First-principles data

AlZn₂PdPt₂Ti₃ [Amm2] / PBEsol / lowest q = 0 optical phonon frequency ν_opt (minus sign if imaginary): 80.66 cm⁻¹
Mo₄W₂Ta [I4mm] / PET-MAD-S 1.6 (machine-learned potential) / lowest q = 0 optical phonon frequency ν_opt (minus sign if imaginary): 71.52 cm⁻¹
NbTi₂C₂N [I4mm] / PBEsol / lowest q = 0 optical phonon frequency ν_opt (minus sign if imaginary): 210.5 cm⁻¹
Co2PdNi5 [R3m] / PET-OMat-S (machine-learned potential) / lowest q = 0 optical phonon frequency ν_opt (minus sign if imaginary): 54.00 cm⁻¹